{"formula": "bare (10-10) face of AlN", "case": "surface Al atom (bonded to 3 N, and to Cl of the adsorbate; level with the adsorbate-free surface's top heavy atom; Al-N 1.78 to 1.90 Å, Al-adsorbate Cl 2.36 Å; one of 2 alike) beside intact adsorbed HfCl4, coverage 1.08 per nm²", "xc": "PBEsol ΔSCF on r²SCAN+rVV10 geometries", "remark": "its lab check passed, but had no case like this", "aluminum 2p3/2 core-electron binding energy shift (ΔCEBE) from the same level in the substrate [eV]": 0.51}
{"formula": "H adatom on Mo(110) already carrying 2.9 (CH3)3CN species/nm²", "case": "1.75 nm² cell", "xc": "rev-vdW-DF2", "remark": "this method missed its lab check on clean surfaces", "energy of formation from H2(g) [eV]": -0.77}
{"formula": "wurtzite AlN with Zn on 16.7% of the cation sites and Zr on 16.7% of the cation sites", "case": "(0001) film at +1% biaxial strain, one quasi-random Al32Zn8Zr8N48 cell", "xc": "r²SCAN+rVV10", "remark": "this method missed its lab check", "kt² [%]": 15.4}
{"formula": "ScNiB4", "sg": "Pbam", "case": "r2SCAN structure, axes c < a < b", "xc": "PBEsol", "G/A (ballistic) across (001) [×10¹⁵ S/m²]": 0.575, "G/A (ballistic) across (100) [×10¹⁵ S/m²]": 0.435, "G/A (ballistic) across (010) [×10¹⁵ S/m²]": 0.306, "G/A (ballistic) across (110) [×10¹⁵ S/m²]": 0.406, "G/A (ballistic) across (101) [×10¹⁵ S/m²]": 0.548, "G/A (ballistic) across (011) [×10¹⁵ S/m²]": 0.563}
{"formula": "one extra H2O molecule (intact or dissociated into two OH groups) in amorphous In-Ga-Zn-O (In:Ga:Zn = 4:1:1)", "case": "at a site beside a void where it rests at charge 0 as two hydroxyls, with O bonded to In at 2.25 Å, In at 2.28 Å, In at 2.46 Å, and O bonded to In at 2.30 Å, In at 2.36 Å, In at 2.43 Å, In at 2.55 Å, Fermi level at the conduction band minimum, against water vapour", "xc": "HISS", "remark": "a learned potential made the glass; not checked against measurements, and a related check on crystals missed; without dispersion; one site in one model", "energy required to form the defect in charge state 0 [eV]": -1.88}
{"formula": "baddeleyite (ZrO2)", "case": "carbon incorporated on the oxygen sublattice neighboring an oxygen vacancy (C_O–V_O), in its lowest form at each charge", "xc": "HSE06", "remark": "not checked against measurements", "P_min (q = 0), lowest principal value of the elastic dipole tensor Pij (P > 0 for expansion) [eV]": 2.8, "intermediate eigenvalue of the elastic dipole tensor in charge state 0 (positive for lattice expansion) [eV]": 4.5, "maximum eigenvalue of the elastic dipole tensor Pij for q = 0 (positive = expansive) [eV]": 7.5}
{"formula": "methylated amorphous SiO2 (a model of SiOCH), with 2.8 Si-CH3 and 1.4 OH per nm²", "case": "reaction [C4H10O3Si]H* + Ru(EtCp)2 → [C4H10O3Si]Ru(EtCp)* + EtCpH (Ru(EtCp)2 = bis(ethylcyclopentadienyl)ruthenium) at a full inhibitor layer of butyltrihydroxysilane (bound by Si(nBu)(OH)3 → SiC4H11O3* + H*; 2.8 per nm²), less one molecule per cell,, 1.45 nm² cell", "xc": "r²SCAN+rVV10", "remark": "not checked against measurements; an unconfirmed saddle; one patch of a glass that a learned potential made; the slab may have a lower form", "transition-state energy relative to the separated reactants [eV]": 0.89, "activation energy from the adsorbed state [eV]": 1.79}
{"formula": "bcc Ta Σ13(510)[001] symmetric tilt GB", "xc": "r²SCAN", "remark": "this method missed its lab check", "grain-boundary energy, γGB [J/m^2]": 1.392, "volume expansion per unit grain boundary area [Å]": 0.18}